[HISS] near-interface V_O–H complex for a-Al₂O₃ on SnO(001), distance from interface 1 into the amorphous Al₂O₃: 1.1 Å (remark: one site in one model; one charge is only metastable; the same calculation in HSE06 missed its lab check): thermodynamic charge-state transition energy (0/-1) from the valence band top of SnO = 0.49 eV